Formula	Symmetry	System	Functional	Remark	ΔE_sub [eV]
triclinic CaGe2O5	-	As replacing O (site 1 of 5), site fraction 1/20	r2SCAN meta-GGA	-	7.08
D022 VPt3	-	Au replacing Pt (site 1 of 2), site fraction 1/24	HSE06 hybrid DFT	-	0.44
PdSn4	No. 12	Sb replacing Sn (site 3 of 3), site fraction 1/24	PET-OMAD-S (machine-learned potential)	doubtful	0.14
MgIr2Sn2	P2/c	Sb substituting for Sn (4-fold site), 1 in 12	DFT (PBEsol)	-	0.21